Calculated properties

SrCr2(P2O7)2 (P-1, no. 2); r2SCAN+U; bulk over shear modulus 1.61; longitudinal sound speed 6.56 km/s; transverse sound speed 3.83 km/s; mean sound speed 4.24 km/s; Debye temperature 553 K; minimum lattice thermal conductivity 1.5 W/(m K)
Ba2CaPbSe4 (P2/m, no. 10); r2SCAN+rVV10; hole mass (at 3° from the normal to the ab plane) 0.60 m_e; hole mass (along b) 0.80 m_e; hole mass (at 3° from a) 1.4 m_e
U3O8 (uranium(V,VI) oxide) (Cmmm, no. 65); r2SCAN+U; elastic constant (C44) 34.1 GPa; elastic constant (C55) 24.8 GPa; elastic constant (C66) 35.2 GPa
Ti3PdIn4 (P4/mmm, no. 123); r2SCAN; resistivity times mean free path along worst axis 26.4 ×10⁻¹⁶ Ω m²